crystal & space group & system & method & remark & result \\
\hline
ordered In$_{0.25}$Sc$_{0.75}$N & Imm2 & - & r²SCAN & - & effective mass of electrons 0.65 m_e \\
FeCo2Ni & I-4m2 & +0.8% biaxial strain in the (001) plane & GGA-PBEsol & doubtful & average in-plane stress (tensile positive) 2.019 GPa \\
ordered Hg$_{0.4}$Zn$_{0.6}$S$_{0.4}$Se$_{0.6}$ & Imm2 & - & Stillinger-Weber (force field) & - & VRH shear modulus G 22.20 GPa; polycrystalline Young's modulus (Hill) 59.87 GPa; Hill-averaged Poisson ratio 0.348; aggregate compressional wave velocity V$_P$ 3.881 km s⁻¹; aggregate shear-wave velocity V$_S$ 1.872 km s⁻¹; Debye temperature from elastic constants 218.6 K \\
Ru$_3$Co$_2$Al$_5$ & R$\bar{3}$m & 3 GPa & r²SCAN & - & electronic DOS in a window of about ±0.2 eV centered on the Fermi energy 0.545 states/eV per atom \\
Sb2SSeTe & C2/m & -3% biaxial strain in the (100) plane, other dimensions held & rev-vdW-DF2 & - & strain energy 18.50 meV atom⁻¹; average in-plane stress (tensile positive) -3.686 GPa \\
SnPtNi$_6$ & P4/mmm & - & WC & - & electronic DOS in a window of about ±0.4 eV centered on the Fermi energy 1.249 states/eV per atom; spin polarization ratio near the Fermi energy -27.87 %; largest atomic spin magnetic moment 0.706 μB \\
CsNaTlBi & R3m & - & BEEF-vdW & - & formation energy -0.31 eV per atom \\
Ga$_2$SiSe & Cm & - & HSEsol & doubtful: it includes the strain energy of another functional's geometry & total energy with respect to the I$\bar{4}$2d-ordered phase 57.31 meV atom⁻¹ \\